First-principles data

When Na2PtCl6 [P21/c] is calculated with r²SCAN, the EFG Vzz (Na) is 0.35 ×10²¹ V/m², the asymmetry parameter of the electric field gradient at Na is 0.76, the magnitude of e²qQ/h at the Na site is 0.877 MHz and the highest NQR transition frequency for Na is 0.479 MHz.

We ran r²SCAN on tetragonal CeMg12 [I4/mmm, No. 139] and found that its average volume per atom is 24.1 A^3/atom.

When MnNiRhGe [I-4m2] is calculated with r²SCAN, the CIE 1976 lightness is 76, the CIE 1976 a* coordinate is -1, the b* coordinate in CIELAB colour space is 1 and the chroma C* is 2.

When double perovskite Ba2LuRuO6 is calculated with r²SCAN, the incompressibility is 154 GPa.

We ran r²SCAN on cubic Ba3Pd4Zn4 [I-43m, No. 217] and found that its average volume per atom is 23.4 A^3/atom.

When orthorhombic Ba2NbN3 [Cmce, No. 64] is calculated with r²SCAN, the electron band mass is 0.86 m_e.

We ran HSE06 on orthorhombic TiO(SeO4) [Pnma, No. 62] and found that its calculated Eg (direct) is 3.85 eV and its bandgap calculated with spin–orbit coupling (SOC) is 3.85 eV.

We ran r²SCAN on tetragonal Sr2RhPd3Sn4 [P-4m2, No. 115] and found that its 5p orbital population per Sn atom (occupied states) is 2.9 and its occupied Sn 5p band centre relative to EF is -2.84 eV.

We ran r²SCAN+U on tetragonal Ni2PdF6 [P4_2/mnm, No. 136] and found that its stiffness matrix element C11 is 125 GPa, its stiffness matrix element C12 is 114 GPa, its stiffness matrix element C13 is 92.0 GPa, its stiffness matrix element C33 is 201 GPa, its stiffness matrix element C44 is 31.0 GPa and its stiffness matrix element C66 is 95.0 GPa.

We ran r²SCAN on monoclinic ZrTaO4 [P2_1/c, No. 14] and found that its G is 81.7 GPa, its Young modulus is 219 GPa, its Poisson's ratio σ is 0.34, its ρ is 7.54 g cm⁻³, its bulk modulus is 227 GPa and its universal anisotropy index A^U is 2.1.

When tetragonal RbReF8 [P4/nmm, No. 129] is calculated with r²SCAN, the electron DOS mass mde is 20 m_e, the effective DOS Nc (T = 300 K) is 2.3e+21 per cm³, the gap to the next-higher conduction band is 0.00 eV, the valence-band hole effective mass is 31 m_e, the valence-band density-of-states effective mass is 23 m_e and the effective valence band density of states (300 K) is 2.7e+21 per cm³.

When Zr6BI12 [R-3] is calculated with r²SCAN+rVV10, the incompressibility is 22 GPa.